{"compound": "rhombohedral Pd2PtSe3Te3", "space_group": "R3", "system": "2D form, 2-layer stack", "method": "LDA", "remark": "doubtful", "near-Fermi-level density of states (DOS, window half-width ≈ 0.2 eV) [states/eV per atom]": 0.253}
{"compound": "monoclinic Al4GeNiRu4", "space_group": "Cm", "method": "PET-OMat-S (machine-learned potential)", "S-wave velocity of the polycrystalline material [km s⁻¹]": 3.630, "θD from the mean sound velocity [K]": 507.8}
{"compound": "Hf2S3", "space_group": "R-3", "method": "PBEsol", "remark": "doubtful: it relaxed to a cell whose proportions differ from the given one's by over 8%", "near-Fermi-level density of states (DOS, window half-width ≈ 0.4 eV) [states/eV per atom]": 0.369}
{"compound": "rhombohedral PPt3Se4Y8", "space_group": "R-3m", "method": "r2SCAN", "near-Fermi-level density of states (DOS, window half-width ≈ 0.4 eV) [states/eV per atom]": 0.620}
{"compound": "monoclinic zirconium ditelluride", "space_group": "C2/m", "system": "(010) facet, d_slab = 5.8 Å", "method": "optB88-vdW", "remark": "doubtful: it includes the strain energy of another functional's geometry", "surface formation energy [J m⁻²]": 0.99}
{"compound": "monoclinic Si6Ti3V2Zr", "space_group": "Pm", "system": "neutral interstitial N atom, supercell size: 24 atoms", "method": "AM05", "near-Fermi-level density of states (DOS, window half-width ≈ 0.4 eV) [states/eV per atom]": 0.638}
{"compound": "monoclinic AlGa2Sb3", "space_group": "Cm", "system": "neutral vacancy on the Sb sublattice (next to 2 Al and 2 Ga), vs. pure elements, 36 atoms/cell", "method": "PBEsol", "remark": "doubtful", "E_form [eV]": 2.78}
{"compound": "Y5SnSe4", "space_group": "I4/m", "system": "(100) surface, 9.2 Å film", "method": "r2SCAN", "surface formation energy [J m⁻²]": 0.79}